Calculated properties

formula; case; method; remark; log10 θ_eq of the intact molecule at 250 °C, neglecting reactions
amorphous SiO2 surface bearing 4.1 OH groups per nm²; "bis(ethylcyclopentadienyl)ruthenium adsorbed on a full inhibitor layer of (tert-butyl)(dimethylamino)dimethylsilane (bound by SiMe2(tBu)(NMe2) + H* → SiC6H15* + C2H7N; 2.1 per nm²), 1.45 nm² supercell, gas pressure 10 Pa"; transition-state theory on r2SCAN+rVV10; "not checked against measurements; one patch of a glass that a learned potential made; the slab has a lower form; with estimated vibrations"; -7.4
TiN (100), bare; "tricarbonyl(trimethylenemethane)ruthenium adsorbed on a full inhibitor layer of phenylphosphonic acid (bound by PhPO3H2 → PC6H6O3* + ½ H2; 4.5 per nm²), 1.78 nm² supercell, gas pressure 10 Pa"; transition-state theory on r2SCAN+rVV10; "not checked against measurements; its electronic state is in doubt; with estimated vibrations"; -10.5
clean a-HfO2 surface; "HfCl4 adsorbed on a full inhibitor layer of aniline (bound by aniline → C6H6N* + H*; 1.7 per nm²), 1.19 nm² supercell, gas pressure 10 Pa"; transition-state theory on r2SCAN+rVV10; "not checked against measurements; one patch of a glass that a learned potential made; with estimated vibrations"; 0.0
clean (0001) surface of ruthenium; "H2 adsorbed on a full inhibitor layer of butanoic acid (bound by nPrCOOH → C4H7O2* + ½ H2; 6.3 per nm²), 1.57 nm² supercell, gas pressure 10 Pa"; transition-state theory on r2SCAN+rVV10; this method missed its lab check on layers' densities and losses; -6.4
clean (110) surface of tungsten; "tetrakis(dimethylamido)hafnium adsorbed on a full inhibitor layer of FC6H4NH2 (bound by FC6H4NH2 → C6H5NF* + ½ H2; 2.7 per nm²), 1.48 nm² supercell, gas pressure 10 Pa"; transition-state theory on optB88-vdW//r2SCAN+rVV10; "not checked against measurements; with estimated vibrations"; -4.6